Simulation summary

Y3Zn4Si4 in No. 71; r2SCAN; mean atomic volume: 18.3 Å³ per atom